Simulation summary

[r2SCAN] Be4Ni3Al5O16 [P1], (101)-oriented surface (remark: may be polar): surface energy γ = 1.79 J/m²
[r2SCAN] Ba2Mn2Ni5ZnGe2As2 [I4/mmm]: magnetization M = 0.00 μB per atom
[r2SCAN] NbMn3Ni5 [R3]: highest magnetic moment on any atom = 3.51 μB, magnetization = 0.00 T, spin polarization ratio at the Fermi energy (absolute value) = 0.00 %, energy change from FM to the most stable non-FM ordering = -123 meV per magnetic atom
[r2SCAN] MgBe8C3N2 [P-3m1], (10-12)-oriented surface: surface energy γ = 1.77 J/m²
[r2SCAN+U] MgFeGeVO6 [P1]: magnetization M = 0.00 μB per atom
[r2SCAN] CaLa3Mg5 [Immm] (remark: the magnetic order is undecided): highest magnetic moment on any atom = 0.30 μB, magnetization = 0.04 T, spin polarization ratio at the Fermi energy (absolute value) = 8 %
[r2SCAN] ZrMn2Pd3 [P-3m1], (0001)-oriented surface: surface energy γ = 1.62 J/m²
[PBEsol] Sc6CoSb2 [P-62m], (10-10)-oriented surface, treated as non-magnetic: vacuum work function = 3.33 eV